optB88-vdW//r2SCAN+rVV10 predicts that the reaction [C2F3O2]* + Mo(CO)6 → [C2F3O2]Mo(CO)5* + CO at a full inhibitor layer of CF3COOH (bound by CF3COOH → C2O2F3* + ½ H2; 5.6 per nm²), less one molecule per cell, on bare TiN(100) slab (1.78 nm² of surface per supercell) (remark: not checked against measurements; from a constrained structure, not a true saddle) has a transition-state energy (relative to the separated reactants) of 4.18 eV and an activation barrier (from the adsorbed state) of 5.06 eV.
transition-state theory on rev-vdW-DF2//r2SCAN+rVV10 predicts that SiH2I2 adsorbed on a full inhibitor layer of (dimethylamino)trimethylsilane (bound by SiMe3(NMe2) + H* → SiC3H9* + C2H7N; 2.8 per nm²), less one molecule per cell, on a-SiO$_2$ with a surface OH coverage of 4.1 per nm² (1.45 nm² slab cell, gas phase at 10 Pa) (remark: not checked against measurements; one patch of a glass that a learned potential made; the slab has a lower form; with estimated vibrations) has a log10 of the equilibrium fractional coverage by the intact molecule, ignoring reactions (400 °C) of -10.3.